Simulation summary

formula  method  remark  common logarithm of the high-pressure limiting rate coefficient in cm³ molecule⁻¹ s⁻¹ at 100 °C  common logarithm of the high-pressure limiting rate coefficient in cm³ molecule⁻¹ s⁻¹ at 200 °C  common logarithm of the high-pressure limiting rate coefficient in cm³ molecule⁻¹ s⁻¹ at 300 °C  common logarithm of the high-pressure limiting rate coefficient in cm³ molecule⁻¹ s⁻¹ at 400 °C
protolytic elimination of HBr from TaBr5 + N2H4 to form Ta(NH2NH)Br4 in the gas phase  transition-state theory with Eckart tunneling on ωB97M-V//ωB97X-D3(BJ)  this method missed its lab check on rates; overstated, as the saddle lies below the reactants  -12.2  -12.9  -13.3  -13.6
gas-phase protolysis NiCp2 + HCl → NiCpCl + CpH  transition-state theory with Eckart tunneling on PBE0-D3(BJ)//ωB97X-D3(BJ)  the same calculation in ωB97M-V missed its lab check on rates; part of the path wasn't followed, so the barrier may be higher  -17.6  -16.5  -15.7  -15.1
gas-phase ligand exchange Si(CH3)3(N(CH3)2) + BH3 → SiH(CH3)3 + BH2N(CH3)2  transition-state theory with Eckart tunneling on PW6B95-D3(BJ)//ωB97X-D3(BJ)  not checked against measurements; overstated, as the saddle lies below the reactants  -9.5  -10.4  -11.1  -11.6
gas-phase abstraction TiCpCl3 + SiH3 → TiCpCl2 + SiH3Cl  transition-state theory with Eckart tunneling on PBE0-D3(BJ)//ωB97X-D3(BJ)  not checked against measurements; overstated, as the saddle lies below the reactants  -13.2  -13.4  -13.5  -13.6